Calculated properties

In experiments on Mo2N (phase not stated), the work function is 5.33 eV. According to DFT-PBE, a Mo₂N(112̄0) slab in #166 (t_film = 7.3 Å) has a work function Φ of 4.10 eV.
As measured, NiSi2 (Fm-3m) has a work function of 5.03 eV. According to DFT-PBE, the (111) surface of NiSi2 in Fm-3m (9.4 Å film) has a work function Φ of 4.42 eV.
In the lab, In (tetragonal, In type, I4/mmm) shows a work function of 4.08 eV. At the DFT-PBEsol level, an In(001) slab in #64 (t_film = 10.1 Å) shows a work function Φ of 3.93 eV.
At the DFT-PBE level, the (110) surface of IrO2 in Pa-3 (3.4 Å film) shows a work function Φ of 4.88 eV.
At the DFT-PBEsol level, an InPd(110) slab in #221 (t_film = 6.9 Å) shows a work function Φ of 4.51 eV.
At the PBE+D3 level, Se-site I (I_Se) (next to 1 Bi and 2 Sb) in a sheet of BiSbSe₂Te (1/8 substitution) shows a work function Φ of 4.58 eV.
At the DFT-PBE level, the (001) surface of NiSb2 in Pnnm (11.7 Å film) shows a work function Φ of 4.56 eV.
According to DFT-PBE, the (110) surface of FeCo3 in Pmmm (8.0 Å film) has a work function Φ of 3.95 eV.
At the DFT-r2SCAN level, an Al₃Cu₄(112̄0) slab in #166 (t_film = 6.7 Å) shows a work function Φ of 4.33 eV.
According to WC, a GeSb₂Te₄(101̄1) slab in #166 (t_film = 7.3 Å) has a work function Φ of 4.83 eV.
At the DFT-PBE level, Cl substituting for Te (next to 3 Ge and 3 Sb) in a sheet of GeSb2SeTe3 (1 in 12) (remark: doubtful) shows a work function Φ of 4.09 eV.
According to DFT-PBE, a SnNiAs₂(112̄0) slab in #160 (t_film = 8.0 Å) has a work function Φ of 4.32 eV.
In the lab, CoSi2 (Fm-3m) shows a work function of 4.62 eV (polycrystal). According to DFT (LDA), the (111) surface of fluorite-type CoSi2 in Fm-3m (15.3 Å film) has a work function Φ of 5.26 eV.
According to DFT-PBE, a PtTiSi₂(100) slab in #31 (t_film = 8.0 Å) has a work function Φ of 4.38 eV.
According to optB88-vdW, a 2D sheet of GaCCl in #164 (1L) has a work function Φ of 6.06 eV.
According to DFT-PBEsol, a WTaN₂(100) slab in #44 (t_film = 8.7 Å) has a work function Φ of 4.51 eV.
According to DFT-PBEsol, the (100) surface of Bi2Pd in I4/mmm (5.0 Å film) has a work function Φ of 4.07 eV.
According to DFT-PBEsol, a WTiO₄(001) slab in #113 (t_film = 11.6 Å) has a work function Φ of 4.02 eV.
At the DFT-r2SCAN level, Sc-site Cd (Cd_Sc) in a sheet of BiScSb₂Se₆ (1/4 substitution) (remark: doubtful) shows a work function Φ of 6.07 eV.
At the DFT-PBEsol level, an Al₄Ba(100) slab in #139 (t_film = 6.8 Å) shows a work function Φ of 3.68 eV.
According to DFT (LDA), the (010) surface of PtPdGeSi in P21/m (3.6 Å film) has a work function Φ of 4.93 eV.
At the DFT-PBEsol level, a RuFe(110) slab in #123 (t_film = 9.1 Å) (remark: doubtful) shows a work function Φ of 4.99 eV.
In the lab, ZrN (Fm-3m) shows a work function of 3.9 eV. According to DFT-PBEsol, the (10-10) surface of ZrN in P63/mmc (8.3 Å film) has a work function Φ of 2.71 eV.
According to DFT-PBE, a TaAs(100) slab in #109 (t_film = 6.9 Å) has a work function Φ of 4.77 eV.
At the DFT-PBE level, a film, in (101) orientation, of CoMo (slab thickness ca. 8 Å, Miller indices {111} in the underlying cubic lattice, Ni substitution at the outermost Co positions) shows a work function Φ of 4.91 eV.
According to RPBE, a rock-salt ScN(110) slab in #225 (t_film = 7.9 Å) has a work function Φ of 2.96 eV.
Measurements on Pd2Si (P-62m) find a work function of 5.1 eV. According to DFT-PBEsol, the (10-10) surface of Pd2Si in P-62m (16.8 Å film) has a work function Φ of 4.81 eV.
According to r²SCAN+D3(BJ)-ATM, a 2D sheet of hexagonal In₂ZnS₄ in #186 (2-layer-thick film) (remark: doubtful) has a work function Φ of 7.06 eV.
At the DFT-PBE level, a (110) film of LiAl (about 11 Å thick, with Zn for the outermost Li) shows a work function Φ of 4.22 eV.
According to DFT (LDA), a neutral vacancy on the Sb sublattice (V_Sb) (site 1 of 3) in a sheet of BiSb₃Se₄Te₂ (20-site supercell) (remark: doubtful) has a work function Φ of 5.83 eV.
According to PBE+D3(BJ), a 2D sheet of FeS in #129 (1L) has a work function Φ of 4.79 eV.
At the DFT (LDA) level, the (100) surface of TiSe in Pnma (9.6 Å film) (remark: doubtful: the cells may differ in a second way, such as a distortion that only some of them made, so their differences needn't come from the stated change) shows a work function Φ of 4.91 eV.